Computed values

WTiMgO<sub>6</sub> (space group R3, rhombohedral) by r2SCAN → ε<sub>s</sub> 29.6